With r2SCAN+rVV10, we obtain for NaBaGaSe<sub>3</sub> (Pnma) a hole effective mass along the c axis of 0.21 mₑ and a m<sub>h</sub>* along b of 3.0 mₑ.
With r2SCAN meta-GGA, we obtain for Th3PuN6 (P-1) a hole eff. mass (16° from [11−1]) of 5.1 mₑ, a hole eff. mass (23° from [101]) of 9.1 mₑ and a hole eff. mass (12° from [1−10]) of 22 mₑ.
With r2SCAN+rVV10, we obtain for Na4P2Se6 (Cmce) a hole effective mass along the c axis of 1.7 mₑ, a hole effective mass along the a axis of 2.1 mₑ and a m<sub>h</sub>* along b of 3.6 mₑ.
Calculations on NiSbO2Cl (P21/m) with r2SCAN+U+rVV10 yield a hole effective mass at 11° from the c axis of 0.55 mₑ, a m<sub>h</sub>* along b of 1.1 mₑ and a hole effective mass at 11° from the normal to the bc plane of 8.1 mₑ.